First-principles data

Within SevenNet-l3i5 (machine-learned potential), cubic Y6Al2C [#225] is found to have a longitudinal speed of sound in a polycrystal of 4.265 km/s, a transverse speed of sound in a polycrystal of 2.030 km/s and an elastic Debye temperature of 231.6 K.
Within r²SCAN, tetragonal CaMg2H6 [#123] is found to have an energy of formation of -0.4 eV per atom.
Within HSEsol+SOC, orthorhombic Ti2Nb [#63] is found to have a volume of 17 Å³ per atom.
Within r²SCAN, trigonal Cd5HgSe4Te2 [#156] is found to have a volume of 31 Å³ per atom.
MgLaAg2 [R-3m] was studied in SCAN+rVV10, where its energy of formation equals -0.3 eV per atom.
Ta3NbAl4 [Pm] was studied in MACE-MPA-0 (machine-learned potential), where its shear modulus (Hill average) equals 57.60 GPa, its Young's modulus (Hill average) equals 155.2 GPa, its Poisson's ratio (Hill average) equals 0.347, its longitudinal speed of sound in a polycrystal equals 5.114 km/s, its transverse speed of sound in a polycrystal equals 2.475 km/s and its elastic Debye temperature equals 325.9 K.
Within WC, hexagonal BaPdP [#194] is found to have an energy of formation of -1.0 eV per atom.
Within DD-PBE0+SOC, monoclinic SeO3 [#14] is found to have a calculated band gap of 6.3 eV.